DFT results

Crystal & Space group & Functional & Remark & Result \\
\hline
rhombohedral Ba(NH$_3$)$_2$Br$_2$ & No. 166 & r2SCAN + spin-orbit coupling & - & valence spin splitting 0.00 meV; valence spin splitting coefficient α 0.00 eV Å; conduction spin splitting 0.00 meV; conduction spin splitting coefficient α 0.00 eV Å \\
triclinic Np$_2$O$_5$Cl$_4$ & No. 2 & r2SCAN+rVV10 shifted to the HSE06 gap & - & refractive index at long wavelengths 2.13; electronic permittivity 4.55; refractive index at 589 nm 2.48; birefringence at long wavelengths 0.303; birefringence at 589 nm 0.788; onset of direct absorption at 1 per μm 2.28 eV \\
monoclinic AgPdO$_2$ & No. 12 & DFT-r2SCAN & - & nearest neighbours (Pd–O) 2.01 Å; nearest neighbours (Ag–O) 2.07 Å \\
orthorhombic SrLaAuSeS$_2$ & No. 63 & DFT-HSE06 & - & calculated band gap 2.43 eV \\
monoclinic CaLa$_5$Se$_6$ & No. 12 & r2SCAN+rVV10 & - & electrons per atom (filled shells, La 5d) 2.1; electrons per atom (filled shells, La 4f) 0.2; band centre from the Fermi level (filled shells, La 4f) -2.45 eV; electrons per atom (filled shells, Se 4p) 4.6; band centre from the Fermi level (filled shells, Se 4p) -4.42 eV \\
monoclinic Rb$_6$AuH$_2$Cl$_3$ & No. 12 & r2SCAN+rVV10 & - & energy above hull 44 meV/atom; cohesive energy 2.68 eV/atom; density 3.36 g/cm³; formation energy with spin-orbit coupling -1.221 eV/atom \\
orthorhombic Sr$_3$Mg$_4$Pt$_4$ & No. 71 & DFT-r2SCAN & - & reflectance (450 nm) 45 %; reflectance (550 nm) 52 %; reflectance (633 nm) 58 %; reflectance (650 nm) 59 % \\
orthorhombic K$_3$AuSn$_4$ & No. 59 & DFT-r2SCAN & - & electrons per atom (filled shells, K 3p) 6.0; band centre from the valence band top (filled shells, K 3p) -14.93 eV; electrons per atom (filled shells, Au 5d) 9.7; band centre from the valence band top (filled shells, Au 5d) -4.09 eV; electrons per atom (filled shells, Sn 5s) 1.6; band centre from the valence band top (filled shells, Sn 5s) -6.31 eV \\
tetragonal Mg$_2$TiSn & No. 123 & DFT-r2SCAN & - & plasma frequency 2.49 eV; rms Fermi velocity 4.27 ×10⁵ m/s; resistivity times mean free path 36.3 ×10⁻¹⁶ Ω m²; lowest plasma frequency 1.99 eV; highest plasma frequency 2.71 eV; resistivity times mean free path along best axis 30.2 ×10⁻¹⁶ Ω m² \\
RaAgAmTe3 & Cmcm & r2SCAN+rVV10 & - & nearest neighbours (Ag–Te) 2.80 Å; nearest neighbours (Am–Te) 3.12 Å; nearest neighbours (Ra–Te) 3.55 Å \\
La6AlSn & P4/mmm & DFT-r2SCAN & - & magnetisation 0.035 T; spin polarisation at Fermi level 1 % \\
PdSi2P3 & Imm2 & DFT-r2SCAN & metallic, and in good metals electrons carry most of the heat & bulk over shear modulus 1.97; longitudinal sound speed 6.88 km/s; transverse sound speed 3.78 km/s; mean sound speed 4.22 km/s; Debye temperature 476 K; minimum lattice thermal conductivity 1.2 W/(m K) \\
tetragonal V$_5$Zn$_2$ & No. 139 & DFT-r2SCAN & - & volume 13.9 Å³ per atom \\
Ba2FeSnO6 & Fm-3m & r2SCAN+U & - & density 6.80 g/cm³ \\
monoclinic LiTl$_3$Se$_2$ & No. 12 & r2SCAN+rVV10 & - & field gradient Vzz (Li) -0.02 ×10²¹ V/m²; field gradient's asymmetry (Li) 0.45; quadrupole coupling size (Li) 0.020 MHz; highest NQR line (Li) 0.010 MHz \\
hexagonal Hf$_6$MnBi$_2$ & No. 189 & DFT-r2SCAN & - & mean Bader charge (Hf) 0.88 e; mean Bader charge (Mn) -1.90 e; mean Bader charge (Bi) -1.68 e \\